When HfTa₂Si₆ (C222, orthorhombic) ((010) plane strained biaxially by +2.4%, remaining dimensions unchanged) is calculated with SCAN, the electronic density of states near the Fermi level (within about 0.2 eV) is 0.220 states/eV per atom. We ran SCAN on WReTe₄ (P6̄m2, hexagonal) (remark: doubtful: it includes the strain energy of another functional's geometry) and found that its formation energy from the elements is 0.11 eV per atom.